Q: What does PBE+D3(BJ) give for 1T-stannic selenide (biaxially strained by -1.5% in the (0001) plane) (remark: without LO-TO splitting)?
A: The top zone-centre optical mode is 249 cm⁻¹.

Task: estimate the PET-OMat-S (machine-learned potential) result for a freestanding sheet of BiSbSe2Te (isotropic in-plane strain of -1%) (remark: without LO-TO splitting).
Answer: top zone-centre optical mode 184 cm⁻¹

Task: estimate the PBE+U result for V2Bi2Ga2O9 (Pbam).
Answer: highest spin moment of any atom 1.860 μ_B

Task: estimate the PBEsol result for monoclinic AuInS3 (Cc, #9) (biaxially strained by -1.5% in the (001) plane).
Answer: me* 0.68 mₑ